## Cu2AlSe3 [Cc]
r2SCAN meta-GGA results
modulus of elasticity in shear: 24 GPa
Young's modulus E: 64 GPa

## Y2RhGa [P21/m]
r2SCAN+rVV10 results
modulus of elasticity in shear: 17 GPa
Young's modulus E: 49 GPa